Q: What does DFT (PBEsol) give for Ca4Ir2Pt2AlGa (C2)?
A: The mean distance from the Pt site to its 3 nearest neighbours is 2.600 Å.